Compound & Space group & Theory & Remark & Formation energy [eV per atom] \\
\hline
CaYLi2In2 & P-3m1 & DFT-PBEsol & - & -0.36 \\
BaIrPb & P4/nmm & AM05 & doubtful: it includes the strain energy of another functional's geometry & -0.15 \\
IrGa4Al & I4/mcm & DFT-PBEsol & - & -0.34 \\
CoAu5 & Cmmm & N12 & not the ground state & 0.14 \\
PbSnS3 & Cmcm & DFT (LDA) & - & -0.58 \\
Mo4Rh8Co3Ir & Cm & DFT-r2SCAN & - & -0.18 \\
Al6C3N2 & R-3m & DFT-HSE06 & doubtful: it includes the strain energy of another functional's geometry & -0.60 \\
VNbMoMn & P42/mmc & DFT-PBEsol & - & -0.10 \\
Pb2GeHgTe4 & Cmmm & vdW-DF-C09 & doubtful: it includes the strain energy of another functional's geometry & -0.20 \\
ScPd6Ge2 & P-62m & r2SCAN-L & - & -0.51 \\
Al3B2As4Sb & Cm & DFT-r2SCAN & - & -0.21 \\
Pd3Ni2AgIn2 & R3m & RPA@r2SCAN & - & -0.24 \\